formula & space group & case & theory & D(E) averaged from about 0.2 eV below to about 0.2 eV above E$_{F}$ [states/eV per atom] & ΔE vs. the undeformed cell [meV per atom] & average of the two in-plane principal stresses (tension taken as positive) [GPa] \\
\hline
Al$_{2}$GaCo & Cmcm & ε$_{biax}$ = -3% in the (010) plane & HSE06 & 0.201 & 15.50 & -6.509 \\